Computed values

vdW-DF3-opt1 gives gallium(II) oxide (space group Imm2) (-0.5% [010] uniaxial strain) an energy relative to the unstrained cell of 0.219 meV/atom and a uniaxial stress, positive in tension of -0.443 GPa.
r²SCAN+D3(BJ) gives GaPSe4 (space group P-42c) (pressurized to 0.5 GPa) a volume of 26.9 Å³ per atom.
Stillinger-Weber (force field) gives ordered Cd0.6Hg0.4Te (space group R3m) a lowest optical phonon at the zone centre (negative if imaginary) of 25.82 cm⁻¹.
HSE12s predicts that MgZrZn (space group P4/nmm) (+1.2% biaxial strain in the (001) plane) has a theoretical band gap of 0.00 eV.
DFT (PBEsol) predicts that Nb6WZn (space group I4/mmm) has an elastic constant C33 of 267.2 GPa, an elastic constant C44 of 42.07 GPa, a Poisson's ratio (Hill average) of 0.382, a longitudinal speed of sound in a polycrystal of 5.060 km/s, a transverse speed of sound in a polycrystal of 2.211 km/s and an elastic Debye temperature of 289.6 K.
rigid-ion Morse (force field) predicts that Ca4SiGeO8 (space group F222) has a volume of 13.9 Å³ per atom.
PBEsol+SOC predicts that AgFeO2 (space group I-42d) has a net magnetic moment of 0.00 μB per atom.
HISS predicts that Nb3Co2Cu (space group P-3m1) (+2% uniaxial strain along [11-20], other dimensions held) has a theoretical band gap of 0.00 eV.
PET-OMat-S (machine-learned potential) predicts that SrCoZn6 (space group P4/mmm) (remark: without LO-TO splitting) has a highest zone-center phonon frequency of 214 cm⁻¹.
CHGNet 0.3.0 (machine-learned potential) gives Si3C (space group Imm2) (-3% (001) biaxial strain) a volume of 14.1 Å³ per atom.
HSE06+D3 gives YHBrI (space group P63mc) (+2% uniaxial strain along [0001]) (remark: without LO-TO splitting) a highest zone-center phonon frequency of 1024 cm⁻¹.
DFT (r2SCAN) gives ordered Mo0.25W0.75O3 (space group P4) a volume of 13.5 Å³ per atom.